compound; space group; system; method; remark; result
Zn₂La; P6/mmm; -; WC; -; calculated band gap 0.00 eV
cobalt monogermanide (CoGe); R3̄m; -; rSCAN; -; net moment 0.27 μB per atom
SiMoN2; P4/mmm; -; PET-OMAD-S (machine-learned potential); -; lowest optical phonon at the zone centre (negative if imaginary) -432.3 cm⁻¹
GaIn₅As₆; P31m; -; PBEsol; -; lowest optical phonon at the zone centre (negative if imaginary) 40.07 cm⁻¹
RhMn₃N; Pm3̄m; -; LDA; -; calculated band gap 0.00 eV
Ga₃In; P6₃/mmc; -; SCAN; doubtful; density of states within about 0.2 eV of the Fermi level 0.349 states/eV per atom
ZnHgPb₆Se₈; P2/m; -; SevenNet-l3i5 (machine-learned potential); -; volume 29.6 Å³ per atom
Li2TaNbO6; C2; +1.5% biaxial strain in the (001) plane; HSE06@PBE; -; calculated band gap 5.74 eV